Computed values

a-InGaZnO4, O atom (bonded to 2 In and 1 Ga; 3.69 Å from the defect) at interstitial H (charge +1; as a hydroxyl; nearest metals Ga at 2.5 Å, Zn at 2.5 Å, Zn at 2.7 Å, Ga at 2.7 Å and Ga at 2.8 Å) by DFT (r2SCAN) (remark: not checked against measurements; a learned potential made the glass; includes a lasting rearrangement of the glass; without the cell's charged background, about 0.2 eV higher per unit of positive charge; with the core hole its sign may differ) -> initial-state oxygen 1s core-electron binding energy minus its mean value in the film without defects 0.01 eV, initial-state chemical shift of the O 1s XPS binding energy from the same atom's defect-free value 0.48 eV